DFT results

TlAgUTe3 (Cmcm); r²SCAN+rVV10; energy of formation -0.7 eV/atom
Mn2AcH6 (P6/mmm); r2SCAN; energy of formation -0.4 eV/atom